DFT results

* ordered Mg0.5Hg0.5S0.25Se0.75 (space group P3m1, #156): DFT (PBEsol) volume per atom 27 Å^3/atom
* SrPd2SnP (space group I4mm), +1.2% biaxial strain in the (001) plane: MACE-MPA-0 (machine-learned potential) volume per atom 21 Å^3/atom